Simulation summary

Q: What does HSE12 give for Dy2Si2O7 (dysprosium disilicate) (space group #12)?
A: The conduction-band effective mass is 0.50 m0.

Task: estimate the MS-PBEl result for Ba2SrSn2O7 (space group I4/mmm).
Answer: conduction-band effective mass 0.36 m0

Q: What does PBEsol give for PbZrO3 (lead zirconate) (space group #167) (strained +1.5% in shear between [1-100] and [0001])?
A: The conduction-band effective mass is 0.37 m0.

Q: What does LAK give for SnC (tin carbide) (space group #160)?
A: The conduction-band effective mass is 0.12 m0.

Q: What does r²SCAN+rVV10 give for C13H12Cl2N2OZn (space group #2) (remark: doubtful)?
A: The conduction-band effective mass is 5.77 m0.

Q: What does r2SCAN give for Cs2KRbMg2Cd2Sb4 (space group #42) (-1.2% uniaxial deformation along [100])?
A: The conduction-band effective mass is 0.17 m0.

Q: What does r2SCAN give for C4Si (space group #160) (+2.4% uniaxial deformation along [0001])?
A: The conduction-band effective mass is 0.43 m0.

Q: What does r²SCAN+rVV10 give for HgAlBr4 (space group #2)?
A: The conduction-band effective mass is 1.33 m0.